With DFT-r2SCAN, we obtain for tetragonal Sr2NbO4 (I4/mmm, #139) a lattice parameter along the a axis of 4.021 Å, a cell parameter along the c axis of 12.64 Å, a crystal density of 5.399 g/cm³, an average nearest-neighbor distance of 2.142 Å and a closest atom–atom distance of 2.011 Å.
Calculations on trigonal Ga3Al3N4As2 (P3m1, #156) with DFT-r2SCAN yield a lattice parameter along the a axis of 3.401 Å and a cell parameter along the c axis of 17.08 Å.
Calculations on Sn substituting for Fe in FeGe2 (I4/mcm) (1 in 8) with DFT-r2SCAN yield a lattice parameter along the a axis of 6.063 Å, a cell parameter along the c axis of 5.046 Å, an average bond length at the dopant site (10 nearest neighbors) of 2.776 Å and an atomic volume change ΔΩ/Ω0 of 7.594 %.
Calculations on a Ni substitutional on Ru (NiRu) (next to 2 Al, 2 Rh, 4 Ru and 6 Ti) in orthorhombic Ti2Ru3RhAl2 (Pmm2, #25) (1/12 substitution) with DFT-r2SCAN yield a lattice parameter along the a axis of 3.037 Å, a length of lattice vector b of 4.264 Å, a cell parameter along the c axis of 8.520 Å, an average bond length at the dopant site (14 nearest neighbors) of 2.795 Å and an atomic volume change ΔΩ/Ω0 of -0.425 %.